First-principles data

| crystal | space group | system | method | remark | result |
|---|---|---|---|---|---|
| monoclinic Cu4SnSiS6 | Cm, No. 8 | ε_biax = -1.2% in the (001) plane | GGA-PBEsol | - | strain-induced change in total energy 2.520 meV atom⁻¹; average of the two in-plane principal stresses (tension taken as positive) -1.848 GPa |
| TlGaPBi | Cc | - | GGA-PBEsol | - | calculated electronic band gap 0.0 eV |
| CaInLiS3 | C2/m | - | r2SCAN meta-GGA | without LO-TO splitting | highest-frequency Γ mode without LO–TO splitting 426 cm-1 |
| monoclinic Mg2Nb2O7 | C2/m, No. 12 | - | GGA-PBEsol | - | ε_s 19 |
| hexagonal ordered Mg0.5Cd1.5Pd | P6/mmm, No. 191 | in the unit cell of MgPd2Zn3 | GGA-PBEsol | - | lowest zone-centre optic mode frequency (negative when imaginary) -109.5 cm-1 |
| monoclinic Cu2ZnSnSeTe3 | Cm, No. 8 | - | HSE06 hybrid DFT | doubtful | calculated electronic band gap 0.6 eV |
| orthorhombic BaSrCa2Si2 | Pmn2_1, No. 31 | - | SevenNet-l3i5+D3(BJ) (machine-learned potential) | - | lowest zone-centre optic mode frequency (negative when imaginary) 50.97 cm-1 |
| Mg4Pd3AuAl2 | C2 | - | r2SCAN meta-GGA | - | formation energy -0.6 eV atom⁻¹ |